DFT results

With vdW-DF-C09, we obtain for YCuIn (P63/mmc) a ΔH_f of -0.39 eV/atom.
Calculations on NbVAl6 (P4/mmm) with LDA yield an atomic volume of 14.7 Å^3/atom.
With DD-RSH-CAM, we obtain for CsNaHgSe2 (I-4m2) (constrained to the CsNaHgTe2 lattice) a calculated lowest direct bandgap of 1.721 eV.
Calculations on Sc4Sb3Se (Pm-3m) with HSE06 (remark: without LO-TO splitting) yield a highest optical phonon frequency at Γ of 240 cm-1.
Calculations on WNi3MgZn (I4/mmm) with r2SCAN yield a density of 9.842 g/cc, a ⟨d_NN⟩ of 2.571 Å, a unit-cell edge length a of 3.799 Å, a unit cell dimension c of 21.03 Å, an average bond length from Zn to its 12 closest atoms of 2.611 Å and an average bond length from Mg to its 12 closest atoms of 2.611 Å.
Calculations on YMnIr2Al (I-4m2) with r2SCAN (remark: not the ground state) yield a density of 10.26 g/cc, a ⟨d_NN⟩ of 2.643 Å, a unit-cell edge length a of 3.977 Å, a unit cell dimension c of 11.36 Å and an average of the 8 shortest interatomic distances from the Mn site of 2.672 Å.
With PBEsol, we obtain for Cd4ZnS5 (I-4m2) a directional harmonic mean hole mass ⟨1/m_h*⟩⁻¹ of 0.294 mₑ, a G_VRH of 19.88 GPa, a VRH Young's modulus of 54.06 GPa, an elastic stiffness constant C11 of 96.51 GPa and an elastic stiffness constant C12 of 38.15 GPa.
With PBEsol, we obtain for Cs3RbTe2 (P-4m2) an atomic volume of 55.2 Å^3/atom.
Calculations on RuPtO4 (Cmmm) with SevenNet-l3i5 (machine-learned potential) yield an atomic volume of 11.2 Å^3/atom.
Calculations on YNi2Zn4 (I4/mmm) with HSE06 yield a wavenumber of the lowest-lying optical phonon at the Brillouin zone centre (negative if imaginary) of 88.26 cm-1.
Calculations on La2W4SiGe3C2 (I4mm) (-1.6% [110] uniaxial strain) with HSE06 yield a calculated E_gap of 0.00 eV.
With PET-OMAD-S+D3(BJ) (machine-learned potential), we obtain for GaAl4Sb5 (R3m) a wavenumber of the lowest-lying optical phonon at the Brillouin zone centre (negative if imaginary) of 34.83 cm-1, a mean κ_lat (T = 300 K) of 28.78 W m⁻¹ K⁻¹, a κ_ph(300 K) perpendicular to the c axis of 31.14 W m⁻¹ K⁻¹, a c-axis lattice thermal conductivity at room temperature of 24.06 W m⁻¹ K⁻¹ and an average κ_L at room temperature (isotopically pure) of 29.30 W m⁻¹ K⁻¹.
With DD-RSH-CAM, we obtain for B3 BeSe (under biaxial strain of -0.8% in the (110) plane) a calculated E_gap of 3.84 eV. As measured, unstrained BeSe (adamantine, F-43m) has a band gap of 4.3 eV (300 K).
Calculations on W3MoS4O4 (Pm) with r²SCAN+D3(BJ) yield a unit-cell edge length a of 5.095 Å, a length of lattice vector b of 2.985 Å, a unit cell dimension c of 11.55 Å, a density of 7.935 g/cc, a ⟨d_NN⟩ of 2.138 Å and a β (conventional cell) of 90.04 deg.
Calculations on Al3P2As (I-4m2) with PBEsol yield a directional harmonic mean hole mass ⟨1/m_h*⟩⁻¹ of 0.306 mₑ, a G_VRH of 43.55 GPa, a VRH Young's modulus of 111.0 GPa, an elastic stiffness constant C11 of 149.0 GPa and an elastic stiffness constant C12 of 34.87 GPa.
Calculations on LiHfIrSi (F-43m) with LDA yield an atomic volume of 14.0 Å^3/atom.
With r2SCAN, we obtain for SrCaAg2P2 (P-3m1) a unit-cell edge length a of 4.364 Å, a unit cell dimension c of 8.026 Å, a density of 5.085 g/cc and a ⟨d_NN⟩ of 2.748 Å.
Calculations on Li3Zn (P4/mmm) with HSE06 (remark: doubtful: it relaxed to a cell whose proportions differ from the given one's by over 8%) yield a calculated E_gap of 0.00 eV.
Calculations on LaPtIn3 (I4mm) (-2% biaxial strain in the (001) plane) with r2SCAN (remark: without LO-TO splitting) yield a highest optical phonon frequency at Γ of 187 cm-1.
Calculations on Rb2AsBr5 (I4mm) with BLYP yield an atomic volume of 43.0 Å^3/atom.
With HSEsol, we obtain for MgLu2HfO6 (R-3) a B_0 of 121 GPa.
With HSE06, we obtain for HfAuCuZn (F-43m) a density of states within about 0.2 eV of the Fermi energy of 0.266 states/eV per atom, an average electron speed at the Fermi level of 7.003 10⁵ m/s, a G_VRH of 32.60 GPa, a VRH Young's modulus of 90.73 GPa, an elastic stiffness constant C11 of 156.8 GPa and an elastic stiffness constant C12 of 130.4 GPa.
With SevenNet-0 (machine-learned potential), we obtain for Cu2HgO3 (R-3m) an elastic stiffness constant C44 of 13.07 GPa, a Voigt-Reuss-Hill Poisson ratio ν_VRH of 0.452, a v_L (polycrystal) of 4.322 km s⁻¹, a shear sound speed (polycrystalline) of 1.275 km s⁻¹ and a Debye temperature (elastic) of 189.4 K.
With r2SCAN, we obtain for In2ZrF6 (C2/m) a directional harmonic mean hole mass ⟨1/m_h*⟩⁻¹ of 0.951 mₑ.
With PET-OMat-S (machine-learned potential), we obtain for Pd5Au (P4/mmm) a B_0 of 157 GPa.
Calculations on Pb2Sn2Se2TeS (Cm) with PBEsol yield a shear sound speed (polycrystalline) of 2.025 km s⁻¹ and a Debye temperature (elastic) of 221.4 K.
With PET-OMat-S (machine-learned potential), we obtain for Mg3BN3 (P63/m) a wavenumber of the lowest-lying optical phonon at the Brillouin zone centre (negative if imaginary) of 215.2 cm-1, a mean κ_lat (T = 300 K) of 10.62 W m⁻¹ K⁻¹, a κ_ph(300 K) perpendicular to the c axis of 10.95 W m⁻¹ K⁻¹, a c-axis lattice thermal conductivity at room temperature of 9.966 W m⁻¹ K⁻¹ and an average κ_L at room temperature (isotopically pure) of 10.92 W m⁻¹ K⁻¹.
With HSE06, we obtain for VWCu2 (Cmmm) a B_0 of 205 GPa.
With r2SCAN, we obtain for Na2HfCl2Br4 (C2/m) (constrained to the In2HfCl2Br4 lattice) (remark: without LO-TO splitting) a highest optical phonon frequency at Γ of 285 cm-1.
Calculations on TiIrBi (F-43m) with LDA yield an elastic stiffness constant C44 of 48.17 GPa, a Voigt-Reuss-Hill Poisson ratio ν_VRH of 0.360, a v_L (polycrystal) of 4.254 km s⁻¹, a shear sound speed (polycrystalline) of 1.990 km s⁻¹ and a Debye temperature (elastic) of 246.5 K.
Calculations on InCdBiCl6 (P312) with r²SCAN+SOC yield a directional harmonic mean hole mass ⟨1/m_h*⟩⁻¹ of 0.860 mₑ.
Calculations on β-CsSiH3 with rSCAN yield an atomic volume of 21.2 Å^3/atom.